We ran r2SCAN+rVV10 on Bi2La6Te3S (C2/m) and found that its quadrupole coupling size (S) is 2.51 MHz and its highest NQR line (S) is 1.26 MHz.
When Ag3K2CsP2 (R-3m) is calculated with r2SCAN+rVV10, the quadrupole coupling size (K) is 0.525 MHz, the highest NQR line (K) is 0.262 MHz, the field gradient Vzz (Ag) is -21.1 ×10²¹ V/m², the field gradient's asymmetry (Ag) is 0.06, the field gradient Vzz (P) is 1.04 ×10²¹ V/m² and the field gradient's asymmetry (P) is 0.00.
When Sn2InBa (Pnma) is calculated with DFT (r2SCAN), the quadrupole coupling size (In) is 79.3 MHz and the highest NQR line (In) is 12.3 MHz.
We ran DFT (r2SCAN) on AlAu2Cu4 (I4/mmm) and found that its quadrupole coupling size (Al) is 2.13 MHz and its highest NQR line (Al) is 0.639 MHz.
We ran r2SCAN+U on NiLi2Cs2F6 (C2/m) and found that its quadrupole coupling size (Li) is 0.101 MHz, its highest NQR line (Li) is 0.054 MHz, its field gradient Vzz (Ni) is 8.24 ×10²¹ V/m², its field gradient's asymmetry (Ni) is 0.02, its quadrupole coupling size (Ni) is 32.3 MHz and its highest NQR line (Ni) is 16.1 MHz.
When Ca2AuZn2P3 (P63/mmc) is calculated with DFT (r2SCAN), the quadrupole coupling size (Zn) is 1.19 MHz and the highest NQR line (Zn) is 0.357 MHz.
When Mn2Cr (P-3m1) is calculated with DFT (r2SCAN), the quadrupole coupling size (Mn) is 1.90 MHz and the highest NQR line (Mn) is 0.569 MHz.
When C14H14ClN (P-1) is calculated with r2SCAN+rVV10, the quadrupole coupling size (Cl) is 68.2 MHz and the highest NQR line (Cl) is 34.3 MHz.
When RuMoBaP2 (I-4m2) is calculated with DFT (r2SCAN), the quadrupole coupling size (Mo) is 5.34 MHz, the highest NQR line (Mo) is 1.60 MHz, the field gradient Vzz (Ru) is 7.44 ×10²¹ V/m², the field gradient's asymmetry (Ru) is 0.00, the quadrupole coupling size (Ru) is 82.8 MHz and the highest NQR line (Ru) is 24.8 MHz.
We ran DFT (r2SCAN) on RhCoTa (P63/mmc) and found that its quadrupole coupling size (Co) is 67.2 MHz, its highest NQR line (Co) is 14.4 MHz, its field gradient Vzz (Rh) is -4.16 ×10²¹ V/m² and its field gradient's asymmetry (Rh) is 0.00.
We ran DFT (r2SCAN) on Ti3ZnLa2O10 (I-4m2) and found that its quadrupole coupling size (Zn) is 26.4 MHz and its highest NQR line (Zn) is 7.91 MHz.
When Am2Cs5S4ICl8 (Immm) is calculated with r2SCAN+rVV10, the quadrupole coupling size (I) is 38.5 MHz and the highest NQR line (I) is 10.2 MHz.
When SrMgZn2In (Imm2) is calculated with DFT (r2SCAN), the quadrupole coupling size (Mg) is 4.93 MHz, the highest NQR line (Mg) is 1.38 MHz, the field gradient Vzz (In) is 10.7 ×10²¹ V/m², the field gradient's asymmetry (In) is 0.02, the quadrupole coupling size (In) is 200 MHz and the highest NQR line (In) is 33.4 MHz.
We ran DFT (r2SCAN) on Hf4InAlN2 (P-6m2) and found that its quadrupole coupling size (Al) is 16.1 MHz, its highest NQR line (Al) is 4.83 MHz, its field gradient Vzz (N) is -0.20 ×10²¹ V/m², its field gradient's asymmetry (N) is 0.00, its quadrupole coupling size (N) is 0.097 MHz and its highest NQR line (N) is 0.073 MHz.
When IrLaCa2O6 (P21/c) is calculated with DFT (r2SCAN), the quadrupole coupling size (La) is 79.9 MHz and the highest NQR line (La) is 16.6 MHz.
When RbSbCl6 (C2/c) is calculated with r2SCAN+rVV10, the quadrupole coupling size (Sb) is 17.0 MHz and the highest NQR line (Sb) is 4.70 MHz.